crystal	symmetry	case	functional	remark	surface energy [J/m2]
KBiSSe	R3m	(11-20) surface, 8.3 Å film	DFT-LDA	doubtful: it includes the strain energy of another functional's geometry	0.46
Y2CoAg	P4/mmm	(110) surface, 7.1 Å film	r2SCAN meta-GGA	doubtful: it includes the strain energy of another functional's geometry	1.20
GaBNP (112̄0)	P3m1	slab thickness = 9.5 Å	DFT (PBEsol)	-	1.13
CsPb2Cl5	Immm	(100) surface, 10.8 Å film	PET-OMAD-S+D3(BJ) (machine-learned potential)	-	0.38
indium selenide (In₂Se)	P3̄m1	(112̄0) face, slab thickness = 8.1 Å	DFT-LDA	doubtful: it includes the strain energy of another functional's geometry	0.46
BaAl2Ge2	I4/mmm	(101) surface, 16.1 Å film	DFT-LDA	doubtful: it includes the strain energy of another functional's geometry	0.85
Ni3Sn-type La3Al	P63/mmc	(0001) surface, 10.7 Å film	r2SCAN+SOC	-	0.85
Sr-Ga-Al compound Sr₂Ga₂Al	C2/m	(010) face, slab thickness = 9.2 Å	HSE06 hybrid DFT	doubtful: it includes the strain energy of another functional's geometry	0.80